{"compound": "HfZrO4", "space_group": "Pc", "system": "Al on Zr's site next to Ta on Hf's site, polar orthorhombic phase, Hf and Zr in alternate (001) planes, charge -1, spin 1/2, about C1 symmetry, nucleus: O with 2 Zr at 2.10 to 2.22 Å, 1 Ta at 2.16 Å and 1 Hf at 2.25 Å, 2.16 Å from the atom with the most spin", "method": "hybrid DFT (HSE06)", "smallest-magnitude principal value of the ¹⁷O hyperfine tensor [MHz]": 4.04, "¹⁷O A-tensor eigenvalue of intermediate magnitude [MHz]": 5.87, "¹⁷O A-tensor eigenvalue of largest magnitude [MHz]": -8.85, "core-polarization contribution to the ¹⁷O isotropic hyperfine coupling constant [MHz]": 2.13}
{"compound": "beta-Ga2O3", "space_group": "C2/m", "system": "Ge dopant on a Ga site next to a Ca dopant on a Ga site, charge +1, spin 1/2, on the Ga site with 4 O at a mean 1.84 Å and the Ga site with 6 O at a mean 2.00 Å, about C1 symmetry, nucleus: O with 3 Ga at 1.85 to 1.96 Å, 2.74 Å from the atom with the most spin", "method": "hybrid DFT (HSE06)", "smallest-magnitude principal value of the ¹⁷O hyperfine tensor [MHz]": -1.17, "¹⁷O A-tensor eigenvalue of intermediate magnitude [MHz]": -1.49, "¹⁷O A-tensor eigenvalue of largest magnitude [MHz]": -24.9, "core-polarization contribution to the ¹⁷O isotropic hyperfine coupling constant [MHz]": 6.30}
{"compound": "α-quartz SiO2", "system": "Na interstitial defect next to a N dopant on an O site, charge +1, spin 1/2, about C1 symmetry, nucleus: O with 2 Si at 1.59 to 1.62 Å, 2.74 Å from the atom with the most spin", "method": "hybrid DFT (HSE06)", "smallest-magnitude principal value of the ¹⁷O hyperfine tensor [MHz]": 1.29, "¹⁷O A-tensor eigenvalue of intermediate magnitude [MHz]": 1.65, "¹⁷O A-tensor eigenvalue of largest magnitude [MHz]": -5.70, "core-polarization contribution to the ¹⁷O isotropic hyperfine coupling constant [MHz]": 1.76}
{"compound": "α-Al2O3", "system": "Ge dopant on an Al site next to a C dopant on an O site, charge 0, spin 1/2, about C1 symmetry, nucleus: O with 1 Ge at 1.89 Å and 3 Al at 1.89 to 1.97 Å, 2.92 Å from the atom with the most spin", "method": "hybrid DFT (HSE06)", "smallest-magnitude principal value of the ¹⁷O hyperfine tensor [MHz]": -6.25, "¹⁷O A-tensor eigenvalue of intermediate magnitude [MHz]": -6.33, "¹⁷O A-tensor eigenvalue of largest magnitude [MHz]": -15.0, "core-polarization contribution to the ¹⁷O isotropic hyperfine coupling constant [MHz]": 2.08}